DFT results

## Co₃AgCu₃ [R3m, #160], (112̄0) surface plane, 5.1 Å slab
r2SCAN meta-GGA results
calculated energy gap: 0.0 eV

## SmOF [R-3m]
HISS results
calculated energy gap: 0.0 eV

## SrTiB₄ [Cmmm, #65]
TM results
calculated energy gap: 0.0 eV

## Al2AsSb [P3m1], (11-20) surface, 10.4 Å film
r2SCAN+D3(BJ)+SOC results
calculated energy gap: 1.3 eV

## Rh2Cu5 [C2/c], (110) surface, 8.3 Å film
HSEsol results
calculated energy gap: 0.0 eV

## CrNi₂ [I4/mmm, #139], (001) surface plane, 21.3 Å slab
MVS results
calculated energy gap: 0.0 eV

## SrMg₅Se₅S [Cm, #8]
ωB97X results
calculated energy gap: 7.8 eV

## SnAu, (110) film, about 15 Å thick, with Bi for the outermost Sn
sX-LDA results
calculated energy gap: 0.0 eV

## WCrB₂ [I4₁md, #109], (110) surface plane, 5.3 Å slab
HISS results
calculated energy gap: 0.0 eV

## Ag₂Hg₆BiSbO₁₂ [R3̄, #148]
DFT (PBEsol) results
calculated energy gap: 0.3 eV

## CaPd2Sn [Pmmn], (010) surface, 10.2 Å film
HSE06 hybrid DFT results
calculated energy gap: 0.0 eV

## LaPu2B6C3 [R-3m]
PBEsol+SOC results
remark: not the ground state
calculated energy gap: 0.0 eV

## Ba₃Sr [C2/m, #12], (100) surface plane, 9.2 Å slab
r2SCAN meta-GGA results
calculated energy gap: 0.0 eV

## Cu₃In [P6₃/mmc, #194], (0001) surface plane, 8.6 Å slab
r2SCAN meta-GGA results
calculated energy gap: 0.0 eV

## TeAsI [P2₁/m, #11]
rMS-RPBEl results
calculated energy gap: 1.0 eV

## PtAu [P63/mmc]
HSE06 hybrid DFT results
calculated energy gap: 0.0 eV
expt.: Au0.5Pt0.5 (alloy): band gap = 0 eV (metallic, no gap)